HSE06 predicts that P replacing Ge (PGe) in ordered GeSe₀.₇₅S₀.₂₅ (P-1, no. 2) (ordered alloy, host site 2i (neighbors: 1 × S, 2 × Se, ⟨d⟩ = 2.53 Å)) has a distance from the P atom to its nearest neighbour, S (charge +1) of 2.14 Å, a displacement of the P atom from the lattice site (charge +1) of 0.37 Å, a distance from the P atom to its nearest neighbour, Se (charge -1) of 2.30 Å and a displacement of the P atom from the lattice site (charge -1) of 0.83 Å.
optB88-vdW//rev-vdW-DF2 gives the reaction Ti(N(CH3)2)3(Cp)* → Ti(N(CH3)2)2(Cp)* + N(CH3)2* on Si-terminated C54-TiSi2(111) precovered with 7.7 CH3 per nm² (supercell area of 1.82 nm²) (remark: the same calculation in rev-vdW-DF2 missed its lab check on clean surfaces' barriers; the barrier may be too high, as the path starts above the reactants' lowest state; the surface itself rearranges; the layer rearranges into a higher form than its reference, and a lower one may exist; it binds differently on the clean surface) an energy of the transition state less that on the clean surface, both relative to the gas of 1.95 eV.
r2SCAN+rVV10 gives the reaction NH3(g) → NH2* + H* (dissociative adsorption; NH2 goes to the In atom and H to the N atom) at two bonded surface atoms (bare In and bare N) on clean InN(11-20) surface (1.40 nm² supercell) (remark: not checked against measurements) an adsorption energy before reaction (negative if bound) of -1.56 eV and a reaction energy (from the separated reactants to the product) of -1.38 eV.
PBEsol on HSE06 geometries predicts that Al on Si's site next to Ga on Si's site in α-quartz SiO2 (P3221) (charge -1, spin 1/2, about C1 symmetry) has a net spin on all the Al atoms of -0.01 electrons, a net spin on all the Ga atoms of -0.01 electrons, a net spin on all the O atoms of 1.01 electrons and a net spin on all the Si atoms of 0.00 electrons.
RPBE on r2SCAN geometries gives vacancy-mediated migration of Cr in CoSi₂ (Fm-3m, no. 225) (on the Co sublattice, in a pair with one Co vacancy) (remark: the same calculation in r2SCAN missed its lab check; an upper bound) an activation energy of diffusion at a fixed vacancy concentration of 1.27 eV.
DD-r2SCAN gives an In–In defect pair (InHf–InHf) in monoclinic HfO₂ (charge-state-specific ground-state geometry) (remark: not checked against measurements) a relaxation volume (charge 0) of 6.1 Å³, a slope of the formation energy with tensile biaxial strain in the (001) plane (charge 0) of -104 meV/% and a slope of the formation energy with tensile strain under uniaxial stress along [100] (charge 0) of -60 meV/%.
HSE06 ΔSCF on r2SCAN+rVV10 geometries gives a C atom (bonded to 3 H and N; C-N 1.46 Å; one of 7 alike) of intact adsorbed Zr(NMe2)4 on hydroxylated monoclinic ZrO2(-111), with 4.5 bridging OH per nm² (coverage 0.75 per nm²) (remark: not checked against measurements; a bond of the surface opens) a core-level C 1s binding-energy shift (relative to C bonded to 3 H and N in gaseous Zr(NMe2)4, a mean over 8 such atoms) of -1.04 eV.
HSE06 on r2SCAN geometries predicts that Ge (Fd-3m) with Be on 1.56% of the Ge sites (6.8×10²⁰ cm⁻³) (periodic array of neutral dopants, at the undoped r2SCAN lattice, no spin-orbit coupling, conduction band edge taken at L) (remark: not checked against measurements) has a band velocity relative to the undoped band's (corrected for the array's band folding, at the Fermi surface) of 1.01, a spectral weight kept by the unfolded band (at the Fermi surface) of 94 %, a share of the band on Be (at the Fermi surface) of 2.4 % and a share of the band on the replaced atom before doping (at the Fermi surface) of 1.6 %.